Computed values

## tetragonal copper(II) chromite in I4_1/amd, tetragonal, gap: own, wavelength: 242, period: 125, width: 38, height: 188
r2SCAN+U, with independent particles results
film's refractive index n at 242 nm: 2.66
film's extinction coefficient k at 242 nm: 0.60